Calculations on Cu2InAlO4 (010) [C2/m, no. 12] (t_film = 4.6 Å) with PBE (remark: doubtful: it includes the strain energy of another functional's geometry) yield a γ_surf of 0.90 J m⁻².
With r²SCAN, we obtain for the (100) surface of SrScSi4 [I-4m2] (4.2 Å film) (remark: doubtful) a N(E) within ~0.2 eV of E_F of 0.393 states/eV per atom.
Calculations on a sheet of Bi2Te3-type In2Te3 [R-3m] (2 layers) with LDA yield a cleaving energy of 0.39 J m⁻².
With PET-OMAD-S (machine-learned potential), we obtain for a two-dimensional crystal of TiSnTaS6 [R3, no. 146] (1L) (remark: doubtful: it includes the strain energy of another functional's geometry) an enthalpy of formation of -0.90 eV per atom.